## Ni$_2$Au$_3$CuSn$_6$ [P-31m], ordered P-31m structure with 33% unlike-atom pairs
MACE-MPA-0 (machine-learned potential) results
formation enthalpy: -0.2 eV/atom

## SrCaCr2O8 [I-4m2]
LAK results
formation enthalpy: -2.5 eV/atom

## PbHg$_5$Se$_6$ [C2/m]
BEEF-vdW results
formation enthalpy: -0.1 eV/atom

## Hf$_2$Zr$_2$RuRh$_3$ [Cm]
r²SCAN results
formation enthalpy: -0.8 eV/atom

## FeB-type HfSi [Pnma]
MS-PBEl results
formation enthalpy: -0.8 eV/atom
expt.: formation enthalpy = -142 kJ/mol (298 K)

## Cd3Mg2Se5 [Imm2]
PET-OMAD-S (machine-learned potential) results
formation enthalpy: -0.8 eV/atom

## ordered Hg$_{0.5}$Zn$_{0.5}$Se [P6$_3$mc]
GGA-PBEsol results
formation enthalpy: -0.4 eV/atom

## Mg$_2$Ga$_2$O$_2$Se$_3$ [P-3m1]
r2SCAN+D3(BJ) results
formation enthalpy: -1.5 eV/atom

## Hf4SnSe8Te2 [P3m1]
LDA results
remark: doubtful: it includes the strain energy of another functional's geometry
formation enthalpy: -1.0 eV/atom

## Rh$_2$Mg$_3$ [P-3m1]
r²SCAN results
formation enthalpy: -0.3 eV/atom

## Cs$_2$TeO$_2$F$_4$ [I4/mmm]
GGA-PBEsol results
formation enthalpy: -2.1 eV/atom

## Sc$_3$Cu$_2$Zn [P4/mmm]
SG4 results
formation enthalpy: -0.3 eV/atom